First-principles data

Crystal & Case & Functional & Remark & Weakest principal silicon-29 hyperfine coupling [MHz] & ²⁹Si A-tensor principal component of second-largest magnitude [MHz] & Largest-magnitude principal value of the ²⁹Si hyperfine tensor [MHz] \\
\hline
elemental silicon & Te–vacancy pair (Te$_\text{Si}$–V$_\text{Si}$), charge -1, spin 1/2, about Cs symmetry, nucleus: Si with 4 Si at 2.36 to 2.37 Å, 6.15 Å from the atom with the most spin, mean of 2 alike & DFT-HSE06 & the isotropic part lacks core polarization & -7.59 & -7.87 & -12.9 \\